Computed values

At the r2SCAN level, Cl_S (next to 4 Ag and 2 Y) in CaYAgS3 (space group C2/m) (1 in every 18 substituted) shows a lattice constant a of 17.16 Å, a lattice parameter b of 3.874 Å, a length of lattice vector c of 8.235 Å, a mean dopant–neighbour distance over the 6 closest atoms of 2.947 Å and an atomic volume change ΔΩ/Ω_0 of 0.231 %.

According to r2SCAN+rVV10, Nb_W (site 1 of 3) in W3MoS5Te3 (space group P3m1) (1 in every 9 substituted) has a lattice constant a of 3.308 Å, a length of lattice vector c of 26.16 Å, a mean dopant–neighbour distance over the 6 closest atoms of 2.593 Å and an atomic volume change ΔΩ/Ω_0 of 0.228 %.

At the r2SCAN level, SrNiGeN (space group P4/nmm) shows a lattice constant a of 3.792 Å, a length of lattice vector c of 9.081 Å, a density of 5.926 g/cm^3, an average distance from each atom to its closest neighbor of 2.146 Å and a minimum atomic pair distance r_min of 1.814 Å.

According to r2SCAN, Ta4Nb2Si2C7P (space group P3m1) (two widely spaced dopants) has a lattice constant a of 6.629 Å, a length of lattice vector c of 11.65 Å and a closest separation of the P atom pair of 4.755 Å.

At the r2SCAN level, Mg_Zn in Sc2RuZn2 (space group I4/mmm) (1 in every 10 substituted) shows a lattice constant a of 3.241 Å, a length of lattice vector c of 16.39 Å, a mean dopant–neighbour distance over the 4 closest atoms of 2.753 Å and an atomic volume change ΔΩ/Ω_0 of 1.679 %.

According to r2SCAN, Ga_Mg (site 3 of 3) in Mg3Cd2Zn3S8 (space group Pm) (1 in every 6 substituted) has a lattice constant a of 6.888 Å, a lattice parameter b of 3.970 Å, a length of lattice vector c of 13.01 Å, a mean dopant–neighbour distance over the 4 closest atoms of 2.448 Å and an atomic volume change ΔΩ/Ω_0 of 0.384 %.

According to r2SCAN, Ge_Al (next to 1 As and 3 P) in Ga5Al2P4As3 (space group R3m) (1 in every 6 substituted) has a lattice constant a of 3.934 Å, a length of lattice vector c of 67.15 Å, a mean dopant–neighbour distance over the 4 closest atoms of 2.462 Å and an atomic volume change ΔΩ/Ω_0 of 0.334 %.

At the r2SCAN level, Ca2MgCu3As4 (space group P-4m2) shows a lattice constant a of 4.243 Å and a length of lattice vector c of 10.37 Å.

According to r2SCAN, CuGe (space group P63/mmc) has a lattice constant a of 3.796 Å, a length of lattice vector c of 4.892 Å, a density of 7.410 g/cm^3, an average distance from each atom to its closest neighbor of 2.478 Å and a minimum atomic pair distance r_min of 2.446 Å.

At the PBEsol level, Sn3Ge4SeTe6 (space group Cm) shows a lattice constant a of 7.344 Å, a lattice parameter b of 4.240 Å and a length of lattice vector c of 24.93 Å.

According to r2SCAN, VAu (space group P2_1/m) has a lattice constant a of 2.751 Å, a lattice parameter b of 2.767 Å, a length of lattice vector c of 8.158 Å, a density of 13.28 g/cm^3, an average distance from each atom to its closest neighbor of 2.612 Å and a lattice angle β of the conventional cell of 93.15 degrees.

According to r2SCAN, Sc4PdNi2Cu (space group R-3m) has a lattice constant a of 4.536 Å and a length of lattice vector c of 22.25 Å.